First-principles data

Within r2SCAN meta-GGA, MgRuSn4 (I4/mcm, tetragonal) is found to have a colour CIELAB (L*) of 81, a colour CIELAB (a*) of 0.00, a colour CIELAB (b*) of 3 and a colour CIELAB (C*) of 3.
La4TiO4Se4 (C2/m) was studied in r2SCAN meta-GGA, where its electrons per atom (filled shells, O 2p) equals 4.7, its band centre from the valence band top (filled shells, O 2p) equals -3.32 eV, its electrons per atom (filled shells, Se 4p) equals 4.7 and its band centre from the valence band top (filled shells, Se 4p) equals -1.48 eV.